DFT results

## amorphous oxide with a metal composition of In:Ga:Zn = 4:1:1, O atom (bonded to 3 In and 1 Zn; 2.96 Å from the defect) at an O vacancy (charge 0; the missing O was bonded to 3 In and 2 Zn; nearest metals In at 1.5 Å, In at 2.3 Å, In at 2.4 Å, Zn at 2.4 Å and Zn at 2.5 Å)
r²SCAN results
remark: not checked against measurements; a learned potential made the glass; with the core hole its sign may differ
initial-state chemical shift of the O 1s binding energy from its mean in the defect-free film: 0.46 eV
initial-state ΔBE(O 1s) vs. the same atom without the defect: 0.08 eV